Simulation summary

[r2SCAN] BaMgGaAl2 [Imm2, orthorhombic]: mean Bader effective charge QB of Ba = 1.15 e, mean Bader effective charge QB of Mg = 1.40 e, mean Bader effective charge QB of Ga = -1.74 e, mean Bader effective charge QB of Al = -0.41 e
[r2SCAN] Fe4CoAl5 [P4/mmm]: V/N = 12.3 Å^3/atom